Calculated properties

DFT (r2SCAN) predicts that a (213)-oriented Rh2CoSn surface (I4/mmm) has a surface energy of 1.67 J/m2.
DFT (r2SCAN) gives PtIn (C2/m) an energy of formation of -0.57 eV/atom.
hybrid DFT (HSE06) predicts that Sr5Mn5O13 (P4/m) has an energy of formation of -2.38 eV/atom.
derived from diffusion Monte Carlo on cohesion (with LDA's fixed nodes) and from the RPA on formation and cohesion (on r²SCAN's orbitals) gives ordered Ba0.75Sr0.25O (Amm2) a shortfall of the RPA's cohesive energy of 0.10 eV per atom.